DFT results

| compound | space group | system | method | remark | work function [eV] |
|---|---|---|---|---|---|
| Zr2TiS3Se3 | - | Sc substituting for Zr (next to 3 S and 3 Se) in a sheet, 1 in 6 | r²SCAN+rVV10 | doubtful | 6.5 |
| hexagonal Fe₆ScGe₆ | P6/mmm | (10-11) surface, thickness t = 11.3 Å | GGA-PBEsol | not the ground state | 4.7 |